Computed values

compound, system, functional, remark, result
K2SiF6 (110) (Fm-3m)/GdGaO3 (001) (Pnma), -, r2SCAN+rVV10, -, interfacial work of separation 0.63 J m⁻²; closest atomic contact across the interface 2.29 Å; interface dipole potential -0.49 eV
monolayer antimonene on Pt(111), -, r2SCAN+rVV10 with HSE06 band edges, "this method failed a lab check: a barrier's change between two contacts, against spectra", barrier height ΦBn 0.961 eV; barrier height ΦBp 0.509 eV
P-3m1 Ca(OH)2(0001) on monolayer WS2, -, r2SCAN+rVV10, this method missed its lab check, out-of-plane high-frequency dielectric constant of the film 2.49
TiGa3 (001) (I4/mmm)/TaB2 (0001) (P6/mmm), -, r2SCAN+rVV10, -, interfacial work of separation 4.68 J m⁻²; closest atomic contact across the interface 2.63 Å; ΔΦ (TiGa3 relative to TaB2) -0.50 eV
Ti4O5 (100) (I4/m)/SmSI (0001) (R-3m), -, r2SCAN+rVV10, -, closest atomic contact across the interface 2.82 Å; interface dipole potential -0.74 eV
PtSn2 on top of AlP (110), -, r2SCAN, -, areal energy density of the interface 0.88 J m⁻²
Pb(111) on B-ended ZrB2(0001) (aluminium diboride structure), -, r2SCAN+rVV10, -, "interfacial work of separation 2.28 J m⁻²; min(W_sep, 2γ_metal) 0.93 J m⁻²; contact angle θ 0 °; equilibrium interfacial distance d0 2.35 Å"
C2/c Nb2O5(100) on R-3c LaAlO3(0001), -, r2SCAN+rVV10, -, interfacial work of separation 1.45 J m⁻²; closest atomic contact across the interface 2.09 Å; interface dipole potential 2.62 eV
Pd3Te2 (010) (Cmcm)/PdTe (10-10) (P6_3/mmc), -, r2SCAN+rVV10, -, interfacial work of separation 1.06 J m⁻²; closest atomic contact across the interface 2.60 Å; ΔΦ (Pd3Te2 relative to PdTe) -0.25 eV
W2B (001) (I4/mcm)/La4Ti3O12 (10-14) (R-3), -, r2SCAN+rVV10, -, closest atomic contact across the interface 1.97 Å; interface dipole potential 2.79 eV
R-3c Cr2O3(10-11) on Cmc21 Al4CO4(110), -, r2SCAN+rVV10, -, interfacial work of separation 1.81 J m⁻²; closest atomic contact across the interface 1.81 Å; interface dipole potential -1.36 eV
ZnSnAs2 (110) (I-42d)/AlAs (110) (F-43m), -, r2SCAN+rVV10 with dielectric-dependent hybrid r2SCAN band edges, not checked against measurements, ΔEv (ZnSnAs2 relative to AlAs) 0.78 eV; ΔEc (ZnSnAs2 relative to AlAs) -0.84 eV
ErSi on top of ZnS (001), -, r2SCAN, -, areal energy density of the interface -1.02 J m⁻²
Fm-3m SrS(100) on Imma Zn2SnO4(001) [spinel (100)], -, r2SCAN+rVV10, -, interfacial work of separation 1.27 J m⁻²; closest atomic contact across the interface 2.26 Å; interface dipole potential -0.20 eV
amorphous Zr0.6Ta0.4O2.2 on GaAs, -, r2SCAN with hybrid band edges, a learned potential made the glass; this method failed its lab check, ΔEc (Zr0.6Ta0.4O2.2 relative to GaAs) 1.316 eV; ΔEv (GaAs relative to Zr0.6Ta0.4O2.2) 2.94 eV
monolayer ZrSe2 on Ti(10-10), -, r2SCAN+rVV10 with HSE06 band edges, "the sheet didn't stay whole; this method failed a lab check: a barrier's change between two contacts, against spectra", barrier height ΦBn 0.561 eV; barrier height ΦBp 0.482 eV
"Ge_Si substitutional defect at the Si(110)-SiO2 interface, abrupt-interface model", areal density 1.59 × 10¹⁴ cm⁻², r2SCAN, an idealized interface; this method failed its lab check, ΔE_seg (bulk Si → interface) -0.05 eV; upward shift of the SiO2 band edges relative to silicon caused by the dopant -0.02 eV
MoNi3 on Si(001), -, r2SCAN with HSE06 band edges, this method failed its lab check, barrier height ΦBn 0.47 eV; barrier height ΦBp 0.65 eV
amorphous Ta0.9Hf0.1O2.45 on GaN, -, dielectric-dependent PBE0, a learned potential made the glass, theoretical Eg (insulator) 5.625 eV
Rh (111) (Fm-3m)/AlF3 (0001) (R-3c), -, r2SCAN+rVV10, -, closest atomic contact across the interface 2.12 Å; interface dipole potential -2.54 eV
"WSi2 on top of Si (111), with Li segregation", -, r2SCAN, -, areal energy density of the interface 1.53 J m⁻²
"Zr2Si on Si(110), with segregated Au", -, r2SCAN with HSE06 band edges, this method failed its lab check, barrier height ΦBn 0.47 eV; barrier height ΦBp 0.65 eV
HfRh on top of GaN (10-10), -, r2SCAN, -, areal energy density of the interface -0.23 J m⁻²
interface between Ir (111) and YAlO3 (001), -, r2SCAN+rVV10, -, equilibrium interfacial distance d0 2.00 Å